Computed values

## TiSn3S8 in P-3m1, N substituting for S (site 3 of 4), 1 in 24
r2SCAN+D3(BJ) results
remark: doubtful
substitution energy: 2.76 eV

## CsAgBr<sub>2</sub> in P4/nmm, (1 0 0) surface plane, d<sub>slab</sub> = 10.4 Å
r2SCAN+rVV10 results
electron affinity: 2.91 eV